DFT-r2SCAN predicts that T2-phase NaNbO3 has a valence-band separation Ev1 − Ev2 of 0.00 eV. r2SCAN+rVV10 gives triclinic C16H18Cu4I4N6 [P-1] a valence-band separation Ev1 − Ev2 of 0.00 eV. DFT-r2SCAN predicts that beta-Li3PO4 [Pmn21] has a valence-band separation Ev1 − Ev2 of 0.10 eV. r2SCAN+rVV10 predicts that triclinic C14H10ClN3S [P-1] has a valence-band separation Ev1 − Ev2 of 0.06 eV. r2SCAN+rVV10 predicts that CsLiCeSe3 [P21/m] has a valence-band separation Ev1 − Ev2 of 0.12 eV. r2SCAN+rVV10 predicts that tetragonal ZnCl2 [I-42d] has a valence-band separation Ev1 − Ev2 of 0.00 eV. r2SCAN+rVV10 gives trigonal Li4AgBr5 [P3m1] a valence-band separation Ev1 − Ev2 of 0.00 eV. r2SCAN+rVV10 predicts that monoclinic Pb(SH)Br [C2/m] has a valence-band separation Ev1 − Ev2 of 0.16 eV. DFT-r2SCAN predicts that LiTaO3 [C2/m] has a valence-band separation Ev1 − Ev2 of 0.13 eV. DFT-r2SCAN gives CsMgAlH6 [Imma] a valence-band separation Ev1 − Ev2 of 0.00 eV. r2SCAN+rVV10 gives monoclinic ordered Sr2.5Ca0.5Sb2 [C2/m] a valence-band separation Ev1 − Ev2 of 0.95 eV. r2SCAN+rVV10 gives WTe2 [R3m] a valence-band separation Ev1 − Ev2 of 1.02 eV.